DFT results

- Si(100)-(2×1) slab fully H-capped at the dimers, one H per dimer atom, etch step (*Si)2(*SiH)SiH + HF(g) + H2O(g) → (*Si)2SiHF + *SiH2 + H2O(g) (HF breaking the Si-Si dimer bond, with H2O as the proton's relay), 1.18 nm^2 surface supercell: ωB97M-V//r2SCAN+rVV10 with a CCSD(T) cluster correction (remark: r2SCAN+rVV10 missed its lab check on barriers) intrinsic activation energy (relative to the adsorbed reactant) 1.50 eV, transition-state energy relative to the separated reactants 0.88 eV, reverse reaction barrier with the products still adsorbed 2.34 eV